First-principles data

We ran SevenNet-0 (machine-learned potential) on Pb3Se4 [Pbam] and found that its volume is 31.5 Å³ per atom.